formula, symmetry, case, method, remark, result
amorphous Ta₂O₅ with 4.7 OH/nm², -, "reaction O-H* + RuCp2 → O-Ru(C5H5)* + CpH (RuCp2 = bis(cyclopentadienyl)ruthenium), supercell area 1.27 nm², p_gas = 10 Pa", transition-state theory on rev-vdW-DF2//r2SCAN+rVV10, this method missed its lab check on sticking probabilities; one patch of a glass that a learned potential made; the slab has a lower form, "log10 of net reaction events per site per second at 150 °C, disregarding competing reactions -10.5; log10 of net reaction events per site per second at 250 °C, disregarding competing reactions -7.6; log10 of net reaction events per site per second at 350 °C, disregarding competing reactions -5.7; log10 of net reaction events per site per second at 450 °C, disregarding competing reactions -4.4"
Sc-doped monoclinic Hf₀.₅Zr₀.₅O₂ (P21/c) with Sc on 6.25% of cation sites and charge-compensating vacancies on 1.56% of O sites, -, "lattice-matched to the polar phase's (111) plane under +1% biaxial strain, own minimum-energy orientation, cation disorder from a single Hf₁₅Zr₁₅Sc₂O₆₃ SQS", DFT-r2SCAN, not checked against measurements, "energy difference from the polar Pca2_1 film, E − E_film(Pca2_1) 25.7 meV per formula unit"
cleavage of the IrCl–OH bond in gas-phase IrCl(OH), -, -, CCSD(T)//ωB97X-D3(BJ), not checked against measurements, BDE at 0 K 3.87 eV
product complex of the gas-phase silylation WH2Cp2 + SiH4 → WH2(SiH3)Cp + CpH, -, singlet spin state, ωB97X-D3(BJ), -, "S_rel (298 K, 1 bar, separated reactants as zero) -146.6 J/(mol K); C–Si bond length (additional bond between the reactants) 2.68 Å; Mayer bond order of the additional C–Si bond between the two reactants 0.19; H–Si bond length (additional bond between the reactants) 2.10 Å; Mayer bond order of the additional H–Si bond between the two reactants 0.16; Hirshfeld charge of the first reactant fragment 0.13 e"
organosilicate glass (SiCOH) with CH3/Si = 1/3 (Si₃₀C₁₀O₅₅H₃₀ model), -, "reaction Si-O + H2O → Si-OH + H-O of one molecule with one Si-O bond, single typical site: bond length 1.62 Å, Si under attack with 4 O neighbors, departing O with 2 Si neighbors and a bond angle of 132°", r2SCAN+rVV10, this method missed its lab check on reaction energies; the glass is a bond-switching model, "ΔrE relative to the infinitely separated molecule and glass, negative if exoergic 0.10 eV"
"Ir(111), with a quarter layer of O in fcc hollows (2×2)", -, "Cl atom (bonded to Ir of the surface) of reacted WCl6 (split into Cl5W (on Ir and O) and Cl (on Ir)), coverage 0.98 per nm²", r2SCAN ΔSCF on r2SCAN+rVV10 geometries, "its lab check passed, but had no case like this; other products may be lower", "EB(Cl 2p3/2) (EF = 0, calibrated to one experimental line) 196.84 eV"
"Ge(100)-(2×1), with one Cl on each dimer atom", -, -, HSE06 ΔSCF on r2SCAN+rVV10 geometries, a 3p hole stands in for the 3d one, "EB(Ge 3d5/2) (interior site ~6 Å deep, E_vac = 0, calibrated to one experimental line) 35.37 eV"
amorphous HfO₂ with 6.7 OH/nm², -, "reaction O-H* + Ru(tmm)(CO)3 → O-Ru(CO)3(tmm·H)* (Ru(tmm)(CO)3 = tricarbonyl(trimethylenemethane)ruthenium), slab cell with a surface area of 1.19 nm²", r2SCAN+rVV10, this method missed its lab check on barriers; one patch of a glass that a learned potential made, activation energy Ea referenced to the adsorbed state 1.16 eV; ΔETS (vs. separated reactants) 0.29 eV
RuH adsorbed on Ru/Si-terminated CsCl-type RuSi(110), -, -, optB88-vdW//rev-vdW-DF2, the same calculation in rev-vdW-DF2 missed its lab check, formation energy referenced to solid ruthenium and H₂ gas 1.34 eV
SiH₃N(C(CH₃)(NCH₃))(CH₃) on a δ-Ni₂Si(100) surface with an outermost Ni layer (Miller indices for b < a < c), -, -, RPBE//rev-vdW-DF2, "the same calculation in rev-vdW-DF2 missed its lab check on binding energies; some starts fell apart, so it may be short-lived", "adsorption Gibbs free energy ΔG_ads(T, p) at T = 200 °C and p = 10 Pa, harmonic approximation 0.06 eV; adsorption Gibbs free energy ΔG_ads(T, p) at T = 300 °C and p = 10 Pa, harmonic approximation 0.38 eV; adsorption Gibbs free energy ΔG_ads(T, p) at T = 400 °C and p = 10 Pa, harmonic approximation 0.69 eV"
intermediate of the proton-transfer (protolysis) reaction PtCl₂(CO)₂ + CH₃OH → Pt(CH₃O)Cl(CO)₂ + HCl in the gas phase, -, "singlet PES, new Pt–O bond alongside the initial H–O bond, without any other reacting bonds", ωB97M-V//ωB97X-D3(BJ), not checked against measurements, enthalpy relative to the separated reactants at 298 K 70.8 kJ/mol
bare amorphous InGaZnO4, -, "surface In atom (bonded to 3 O, and to C of the adsorbate; 0.5 Å below the adsorbate-free surface's top heavy atom) beside reacted MgCp2 (split into C5H5Mg (on O and Zn) and C5H5 (on In)), coverage 0.86 per nm²", HSE06 ΔSCF on r2SCAN+rVV10 geometries, "its lab check passed, but had no case like this; one small patch, and a learned potential made the glass; other products may be lower", In 3d5/2 binding energy shift relative to the substrate peak -0.22 eV
4H-SiC, P63mc, "Al on Si's site next to B on Si's site, 4H polytype, charge -1, Cs symmetry, local vibrational mode: the 2nd highest of 3, mostly of atoms other than the defect's B, in a phonon gap", DFT-r2SCAN, -, squared amplitude of the normalized mass-weighted eigenvector on a C atom 1.67 Å from the defect B 0.34; squared amplitude of the normalized mass-weighted eigenvector on a C atom 1.66 Å from the defect B 0.30; fraction of the mode's kinetic energy localized on the defect's B atom 0.08
α-Al₂O₃, R3̄c, "Alᵢ defect, charge +2, spin 1/2, about C3 symmetry, nucleus: Al with 6 O at 1.91 to 1.99 Å and 1 Al at 2.25 Å, part of the defect, 2.25 Å from the atom with the most spin", PBEsol on HSE06 geometries, this charge is never the stable one, ²⁷Al quadrupolar coupling constant -11.3 MHz; atomic spin population (Voronoi partitioning) 0.182 electrons
gaseous HfCl2(NH2)⁺, -, "singlet, cation of: amidodichlorohafnium", ωB97X-D3(BJ), -, zero-point energy EZP 0.757 eV; smallest harmonic wavenumber 72 cm⁻¹; harmonic wavenumber of the highest-frequency mode 3593 cm⁻¹
alpha-GaN, -, "V_Ga-V_N associate, charge +3, spin 3/2, about Cs symmetry, nucleus: Ga with 4 N at 1.93 to 1.94 Å, 1.93 Å from the atom with the most spin", DFT-HSE06, a state with opposed spins is lower; the ground state is unsure; the isotropic part lacks core polarization, smallest-magnitude principal value of the ⁶⁹Ga hyperfine tensor -37.9 MHz; ⁶⁹Ga A-tensor eigenvalue of intermediate magnitude -38.2 MHz; principal value of A(⁶⁹Ga) with the greatest magnitude -39.2 MHz